DFT results

| crystal | system | method | remark | shortest edge of the pseudocubic cell [Å] | middle edge of the pseudocubic cell [Å] | longest edge of the pseudocubic cell [Å] |
|---|---|---|---|---|---|---|
| Ce-doped polar orthorhombic ZrO2 (Pca2₁) with Ce on 6.25% of cation sites | in-plane cell vectors of the polar phase's (111) plane scaled by +3% biaxial strain, own orientation of lowest energy, one special quasi-random Zr30Ce2O64 cell | DFT (LDA) | not checked against measurements | 5.107 | 5.110 | 5.289 |
| antipolar orthorhombic (Pbca) HfO2 doped with 18.8 cat.% Fe, charge-compensated by oxygen vacancies on 4.69% of the O sites | stress-free, Hf26Fe6O61 SQS supercell, one configuration | DFT (r2SCAN) | not checked against measurements | 4.992 | 5.050 | 5.194 |
| antipolar orthorhombic (Pbca) Hf0.5Zr0.5O2 with Be on 3.12% of the cation sites and compensating vacancies on 1.56% of the O sites | stress-free, one quasi-random Zr16Hf15BeO63 cell | DFT-PBEsol | not checked against measurements | 4.995 | 5.070 | 5.241 |
| Mo-substituted Hf0.5Zr0.5O2 in the non-polar orthorhombic Pbcn structure with 12.5% dopant and 6.25% compensating vacancies, both on the cation sublattice | stress-free, Zr14Hf12Mo4O64 SQS supercell, one configuration | DFT-PBEsol | not checked against measurements | 4.990 | 5.102 | 5.406 |
| antipolar orthorhombic (Pbca) ZrO2 with C on 3.12% of the cation sites | stress-free, one quasi-random Zr31CO64 cell | DFT-PBEsol | not checked against measurements | 5.032 | 5.077 | 5.245 |
| P21/c monoclinic phase of Hf0.5Zr0.5O2 with Al dopants at 6.25% of cation sites and charge-neutralizing O vacancies at 1.56% of sites | in-plane cell vectors of the polar phase's (001) plane scaled by -1% biaxial strain, own orientation of lowest energy, one special quasi-random Hf15Zr15Al2O63 cell | DFT (LDA) | not checked against measurements | 4.928 | 5.127 | 5.251 |
| cerium-doped tetragonal HfO2 (P42/nmc) at 12.5% cation substitution, dopants stacked in consecutive adjacent cation planes normal to the polar structure's c axis | variable-cell relaxation to zero stress, Hf28Ce4O64 supercell | DFT (r2SCAN) | the tetragonal cell is distorted, and is tetragonal only on average | 5.135 | 5.149 | 5.176 |
| Gd/Nb-codoped ZrO2 in the antipolar Pbca phase, 12.5 cation% Gd and 12.5 cation% Nb | stress-free, Zr24Gd4Nb4O64 SQS supercell, one configuration | r2SCAN+rVV10 | not checked against measurements | 5.056 | 5.111 | 5.274 |
| non-polar orthorhombic (Pbcn) Hf0.75Zr0.25O2 | stress-free, one quasi-random Hf24Zr8O64 cell | DFT (r2SCAN) | - | 4.925 | 5.226 | 5.738 |
| Sc:HfO2, tetragonal P42/nmc, 6.25% cation-site substitution with 1.56% compensating and 1.56% additional uncompensated O-site vacancies | stress-free, Hf30Sc2O62 SQS supercell, one configuration | DFT (LDA) | not checked against measurements; the tetragonal cell is distorted, and is tetragonal only on average | 5.003 | 5.033 | 5.084 |
| Al/V co-doped tetragonal ZrO2 (P42/nmc) with 6.25% Al and 6.25% V on the cation sites | stress-free, Zr28Al2V2O64 SQS supercell, one configuration | DFT-PBEsol | not checked against measurements; the tetragonal cell is distorted, and is tetragonal only on average | 5.056 | 5.070 | 5.196 |
| antipolar orthorhombic (Pbca) ZrO2 doped with 6.25 cat.% Gd, charge-compensated by oxygen vacancies on 1.56% of the O sites | in-plane cell vectors of the polar phase's (111) plane scaled by +2% biaxial strain, own orientation of lowest energy, one special quasi-random Zr30Gd2O63 cell | DFT-PBEsol | not checked against measurements | 5.095 | 5.142 | 5.295 |
| P42/nmc tetragonal Hf0.5Zr0.5O2, Ca on 3.12% of cation sites, compensating O vacancies on 1.56% of O sites | in-plane cell vectors of the polar phase's (111) plane scaled by -1% biaxial strain, own orientation of lowest energy, one special quasi-random Zr16Hf15CaO63 cell | DFT (LDA) | not checked against measurements; the tetragonal cell is distorted, and is tetragonal only on average | 5.047 | 5.059 | 5.090 |
| P21/c monoclinic phase of Hf0.25Zr0.75O2 with Sc dopants at 6.25% of cation sites and charge-neutralizing O vacancies at 1.56% of sites | stress-free, Zr23Hf7Sc2O63 SQS supercell, one configuration | DFT-PBEsol | not checked against measurements | 5.126 | 5.194 | 5.287 |
| antipolar orthorhombic (Pbca) Hf0.5Zr0.5O2 with Nd on 12.5% of the cation sites and compensating vacancies on 3.12% of the O sites | stress-free, one quasi-random Hf14Zr14Nd4O62 cell | DFT-PBEsol | not checked against measurements | 5.082 | 5.142 | 5.270 |
| tetragonal (P42/nmc) ZrO2 with Sr on 3.12% of the cation sites and compensating vacancies on 1.56% of the O sites | clamped to the polar phase's (111) plane at 0% biaxial strain, in its own lowest orientation, one quasi-random Zr31SrO63 cell | DFT-PBEsol | not checked against measurements | 5.091 | 5.095 | 5.190 |